DFT results

According to LDA, beta-tin Si [I41/amd] has a density of states within about 0.4 eV of the Fermi level of 0.349 states/eV per atom.
According to r2SCAN+rVV10, Nb_Ta in TaW₂MoN₄ [P3̄m1] (1-in-4 replacement) has a density of states within about 0.4 eV of the Fermi level of 0.413 states/eV per atom.